Calculated properties

Nb2Cd3Bi4 [P-43m] by r2SCAN meta-GGA => cell volume per atom 31.4 Å^3/atom